Simulation summary

Formula & Space group & Functional & c13 [GPa] & c33 [GPa] & c44 [GPa] & Intraband plasma frequency ωp (isotropic average) [eV] & Unscreened plasma energy in the basal plane [eV] & Bare c-axis plasma frequency ωp,c [eV] \\
\hline
ScRhGa & P-6m2 & GGA-PBEsol & 68.46 & 168.7 & 27.73 & 4.889 & 5.501 & 3.345 \\